DFT results

Formula  Symmetry  System  Method  Remark  Result  measured
monoclinic HgBe3S4  Cm  Ga on the Be site (site 1 of 3), Ga doping level: 8.33%  PBE  -  unit-cell parameter a 13.79 Å; b 3.619 Å; c-axis lattice parameter 6.347 Å; average distance from the impurity site to the 4 nearest atoms 2.452 Å; relative variation of the volume per atom 3.054 %  -
hexagonal ordered TiSi0.5Ge0.5  P-6m2  As on the Ge site, As doping level: 12.5%  PBEsol  -  unit-cell parameter a 3.484 Å; c-axis lattice parameter 6.434 Å; average distance from the impurity site to the 6 nearest atoms 2.572 Å; relative variation of the volume per atom -0.048 %  -
K2PtS2  C2/m  Cu substituting for Pt, 1 in 7  LDA  -  unit-cell parameter a 7.749 Å; b 9.151 Å; c-axis lattice parameter 3.569 Å; average distance from the impurity site to the 4 nearest atoms 2.299 Å; relative variation of the volume per atom -0.367 %  -
ZrWN2  P-6  -  r2SCAN  -  unit-cell parameter a 5.273 Å; c-axis lattice parameter 5.862 Å  -
pyrite-type RhTe2  -  -  r2SCAN  -  unit-cell parameter a 6.500 Å  a = 6.441 Å (pyrite, low-temperature form)
trigonal Se  -  Br substitutional, site fraction 1/27  r²SCAN+D3(BJ)  -  unit-cell parameter a 4.272 Å; c-axis lattice parameter 5.116 Å; average distance from the impurity site to the 2 nearest atoms 2.638 Å; relative variation of the volume per atom -0.031 %  -
rhombohedral Al4Zr2C5  R-3m  Cd on the Al site (site 2 of 2), Cd doping level: 8.33%  r2SCAN  -  unit-cell parameter a 3.360 Å; c-axis lattice parameter 41.41 Å; average distance from the impurity site to the 4 nearest atoms 2.281 Å; relative variation of the volume per atom 2.143 %  -
trigonal ordered W0.5Mo0.5SeTe  P3m1  Cr on the W site, site fraction 1/4  rev-vdW-DF2  doubtful  unit-cell parameter a 3.412 Å; c-axis lattice parameter 13.48 Å; average distance from the impurity site to the 6 nearest atoms 2.570 Å; relative variation of the volume per atom -0.760 %  -
Ni3Pb2S2  R-3m  P substituting for S, 12.5% P  PBEsol  -  unit-cell parameter a 5.522 Å; c-axis lattice parameter 13.57 Å; average distance from the impurity site to the 3 nearest atoms 2.180 Å; relative variation of the volume per atom -0.917 %  -
orthorhombic Y2Ni2Al  Immm  -  PBEsol  -  unit-cell parameter a 4.128 Å; b 5.336 Å; c-axis lattice parameter 8.247 Å; density 5.891 g/cm3; mean nearest-neighbour distance 2.629 Å; shortest interatomic contact 2.483 Å  -
trigonal CuZnO2  P3m1  -  PBEsol  -  unit-cell parameter a 3.183 Å; c-axis lattice parameter 5.255 Å; density 5.795 g/cm3; mean nearest-neighbour distance 1.941 Å; shortest interatomic contact 1.934 Å  -
rhombohedral Li3Al2  R-3m  Zn on the Al site, Zn doping level: 12.5%  PBEsol  -  unit-cell parameter a 4.421 Å; c-axis lattice parameter 13.92 Å; average distance from the impurity site to the 14 nearest atoms 2.886 Å; relative variation of the volume per atom -1.052 %  -
cubic ordered Al0.75In0.25Sb  P-43m  Ge on the Sb site, Ge doping level: 6.25%  r2SCAN  -  unit-cell parameter a 6.242 Å; average distance from the impurity site to the 4 nearest atoms 2.520 Å; relative variation of the volume per atom -1.412 %  -
cubic ordered Hf0.75Zr0.25N  Pm-3m  O on the N site (next to 4 Hf and 2 Zr), site fraction 1/16  r2SCAN  -  unit-cell parameter a 4.534 Å; average distance from the impurity site to the 6 nearest atoms 2.368 Å; relative variation of the volume per atom 0.224 %  -
Pt3PdSi4  Pm  Ni substituting for Pt (site 2 of 3), 1 in 12  PBEsol  -  unit-cell parameter a 5.542 Å; b 3.558 Å; c-axis lattice parameter 5.936 Å; average distance from the impurity site to the 10 nearest atoms 2.588 Å; relative variation of the volume per atom -1.149 %  -
zinc-blende CdTe  -  Bi on the Te site, site fraction 1/16  PBEsol  -  unit-cell parameter a 6.496 Å; average distance from the impurity site to the 4 nearest atoms 2.812 Å; relative variation of the volume per atom 0.346 %  -